DFT results

compound	system	method	remark	In 3d binding energy relative to the average for indium in the defect-free film [eV]
reduced-density amorphous InGaZnO<sub>4</sub> (ρ = 4.75 g cm⁻³)	In atom (with a share of the trapped electrons; neighbours O at 2.12, 2.18 and 2.18 Å; nearest metal Zn at 2.49 Å; 4.74 Å from the defect) at interstitial H (charge -1; as a hydroxyl; nearest metals Zn at 2.4 Å, In at 2.7 Å, In at 2.8 Å, Zn at 2.9 Å and In at 2.9 Å)	r²SCAN ΔSCF	not checked against measurements; a learned potential made the glass; metals trap two of the electrons, and in HSE06 such forms are almost never as stable as charge +1; includes a lasting rearrangement of the glass; without the cell's charged background, about 0.2 eV higher per unit of positive charge	-0.39